DFT results

1. monoclinic hafnia (space group P21/c), Ta_i, charge 0, spin 1/2, about C1 symmetry, nucleus: Ta with 6 O at 2.07 to 2.35 Å and 3 Hf at 2.60 to 2.83 Å, part of the defect and with the most spin: hybrid DFT (HSE06) (remark: transition-metal guests' couplings missed their lab check; much of the isotropic part may be the PAW potential's error; the PAW potential made test molecules' isotropic parts too large; the orbital term is left out, and may be large; the isotropic part lacks core polarization; in a test radical the isotropic part was over 25% off the all-electron value) A(¹⁸¹Ta) principal component (smallest in magnitude) 113 MHz, intermediate-magnitude principal value of the ¹⁸¹Ta hyperfine coupling tensor 140 MHz, largest-magnitude principal value of A(¹⁸¹Ta) 452 MHz
2. β-silicon nitride, Ta_i, charge +3, spin 1, about S6 symmetry, nucleus: Ta with 6 N at 2.34 Å, part of the defect and with the most spin: hybrid DFT (HSE06) (remark: transition-metal guests' couplings missed their lab check; much of the isotropic part may be the PAW potential's error; the PAW potential made test molecules' isotropic parts too large; the orbital term is left out, and may be large; the isotropic part lacks core polarization; in a test radical the isotropic part was over 25% off the all-electron value) A(¹⁸¹Ta) principal component (smallest in magnitude) -435 MHz, intermediate-magnitude principal value of the ¹⁸¹Ta hyperfine coupling tensor -435 MHz, largest-magnitude principal value of A(¹⁸¹Ta) -435 MHz